hexagonal hafnium (P6_3/mmc, no. 194), Ta on Hf's site at the I2 stacking fault on (0001) by r2SCAN meta-GGA -> d_min(Ta–X) at the site nearest the fault plane, X = any neighboring atom 3.106 angstrom, distance between Ta and its closest neighboring atom, far from the fault 3.088 angstrom, relaxation volume at a bulk-like site far from the fault plane -4.6 Å3
cubic rhodium metal (Fm-3m, no. 225), Ta on Rh's site at the 1/2⟨110⟩ edge dislocation, Burgers vector 1/2⟨110⟩, line along ⟨112⟩, glide plane (111), one defect per 9.3 Å of line by DFT (PBEsol) -> distance between Ta and its closest neighboring atom in the bulk 2.68 angstrom, Löwdin partial charge of Ta in bulk material 0.23 e
cubic aluminum (Fm-3m, no. 225), Ta on Al's site at the 1/2⟨110⟩ edge dislocation, Burgers vector 1/2⟨110⟩, line along ⟨112⟩, glide plane (111), one defect per 9.8 Å of line by DFT (PBEsol) -> shortest interatomic distance to Ta at the core 2.7 angstrom, Löwdin charge on Ta at the dislocation core 0.03 e, distance from the dislocation core center to the most stable site 1.2 angstrom, excess Voronoi volume of its most stable site in the clean dislocation core -1.4 %
cubic molybdenum (Im-3m, no. 229), Ta on Mo's site at the 1/2⟨111⟩ 71° mixed dislocation, Burgers vector 1/2⟨111⟩, line along ⟨111⟩, glide plane (110), one defect per 8.1 Å of line by DFT (PBEsol) -> distance between Ta and its closest neighboring atom in the bulk 2.73 angstrom, Löwdin partial charge of Ta in bulk material 0.04 e